Calculated properties

- perovskite SrTiO3 with 1 In for Ti and 1 F for O in 8 formula units, lowest arrangement found, stress-free, space group P1, pseudocubic axes a ≤ b ≤ c: DFT-LDA (remark: not checked against measurements; omits the quantum motion that keeps real SrTiO3 non-polar; includes local shifts around the defects) mean polar displacement of Ti along a 0.045 Å, mean polar displacement of Ti along b 0.032 Å, mean polar displacement of Ti along c 0.041 Å
- anatase TiO2 with 1 Nd for Ti and 1 Ta for Ti in 8 formula units, lowest arrangement found, stress-free, space group P1, the ideal anatase cell's axes a ≤ b: DFT-LDA (remark: not checked against measurements; includes local shifts around the defects) mean polar displacement of Ti along a 0.029 Å, mean polar displacement of Ti along b 0.015 Å, mean polar displacement of Ti along c 0.077 Å
- TiO2 in the rutile structure with Al on 2 of the Ti sites and 1 O site left vacant in 16 formula units, lowest arrangement found, (100) film at 0% biaxial strain, space group Fmm2, the ideal rutile cell's axes: DFT-LDA (remark: not checked against measurements; functionals give different space groups; undoped rutile TiO2 comes out much too soft; includes local shifts around the defects) mean polar displacement of Ti along a 0.034 Å, mean polar displacement of Ti along b 0.034 Å, mean polar displacement of Ti along c 0.000 Å, ionic polarization from formal charges 7.9 μC/cm²
- (Sc, Mo) co-doped rutile TiO2 with 2 Sc and 1 Mo on Ti sites in 8 formula units, lowest arrangement found, stress-free, space group Imm2, the ideal rutile cell's axes a ≤ b: DFT-LDA (remark: not checked against measurements; undoped rutile TiO2 comes out much too soft; includes local shifts around the defects) mean polar displacement of Ti along a 0.038 Å, mean polar displacement of Ti along b 0.038 Å, mean polar displacement of Ti along c 0.000 Å
- rutile TiO2 with 1 Al for Ti and 1 Ta for Ti in 8 formula units, lowest arrangement found, (001) film at +2% biaxial strain, space group Cm, the ideal rutile cell's axes a ≤ b: DFT-LDA (remark: not checked against measurements; undoped rutile TiO2 comes out much too soft; includes local shifts around the defects) mean polar displacement of Ti along a 0.024 Å, mean polar displacement of Ti along b 0.024 Å, mean polar displacement of Ti along c 0.031 Å
- rutile TiO2 supercell of 16 formula units with 1 Ti replaced by Mg and another 1 Mg added interstitially, lowest arrangement found, stress-free, space group Cm, the ideal rutile cell's axes a ≤ b: r²SCAN+rVV10 (remark: not checked against measurements; the rutile cell can't hold a distortion that may lower it; undoped rutile TiO2 comes out much too soft; includes local shifts around the defects) mean polar displacement of Ti along a 0.003 Å, mean polar displacement of Ti along b 0.014 Å, mean polar displacement of Ti along c 0.000 Å, ionic polarization from formal charges 2.3 μC/cm²
- perovskite SrTiO3 with 3 Ba for Sr in 4 formula units, lowest arrangement found, (111) film at -2% biaxial strain, space group Pm, pseudocubic axes a ≤ b ≤ c: DFT (PBEsol) (remark: not checked against measurements; functionals disagree on how polar it is; for one orientation of the dopants; omits the quantum motion that keeps real SrTiO3 non-polar; includes local shifts around the defects) mean polar displacement of Ti along a 0.067 Å, mean polar displacement of Ti along b 0.071 Å, mean polar displacement of Ti along c 0.071 Å
- Be-doped rutile TiO2 with 1 Be replacing Ti and 2 interstitial H per 16 formula units, lowest arrangement found, stress-free, space group P1, the ideal rutile cell's axes a ≤ b: r²SCAN+rVV10 (remark: not checked against measurements; the rutile cell is partly reconstructed; the rutile cell can't hold a distortion that may lower it; undoped rutile TiO2 comes out much too soft; includes local shifts around the defects) mean polar displacement of Ti along a 0.001 Å, mean polar displacement of Ti along b 0.019 Å, mean polar displacement of Ti along c 0.032 Å
- TiO2 in the rutile structure with Al on 2 of the Ti sites and 1 O site left vacant in 16 formula units, lowest arrangement found, (101) film strained 50% of the way to the lattice of RuO2, space group P1, the ideal rutile cell's axes: r²SCAN+rVV10 (remark: not checked against measurements; the rutile cell can't hold a distortion that may lower it; for one orientation of the dopants; undoped rutile TiO2 comes out much too soft; includes local shifts around the defects) mean polar displacement of Ti along a 0.034 Å, mean polar displacement of Ti along b 0.033 Å, mean polar displacement of Ti along c 0.001 Å
- Ruddlesden–Popper (RP) compound Sr5Ti4O13, (001) film at +0.5% biaxial strain, space group Cc, the ideal Ruddlesden-Popper cell's axes a ≤ b: DFT (PBEsol) (remark: not checked against measurements; functionals disagree on whether it's polar) mean polar displacement of Ti along a 0.038 Å, mean polar displacement of Ti along b 0.038 Å, mean polar displacement of Ti along c 0.000 Å
- TiO2 (anatase, 8 f.u.) with 4 of the Ti sites occupied by Ga and 2 of the O sites vacant, lowest arrangement found, stress-free, space group P1, the ideal anatase cell's axes a ≤ b: DFT-LDA (remark: not checked against measurements; the anatase cell is probably only metastable; the anatase cell is partly reconstructed; an anion lies between two sites, so this means little; includes local shifts around the defects) mean polar displacement of Ti along a 0.025 Å, mean polar displacement of Ti along b 0.053 Å, mean polar displacement of Ti along c 0.124 Å, ionic polarization from formal charges 24.0 μC/cm²
- Lu-substituted anatase TiO2 with 2 Lu on the Ti sublattice and 1 vacancy on the O sublattice per 12 f.u., lowest arrangement found, stress-free, space group P1, the ideal anatase cell's axes a ≤ b: DFT-LDA (remark: not checked against measurements; includes local shifts around the defects) mean polar displacement of Ti along a 0.007 Å, mean polar displacement of Ti along b 0.007 Å, mean polar displacement of Ti along c 0.009 Å, ionic polarization from formal charges 1.7 μC/cm²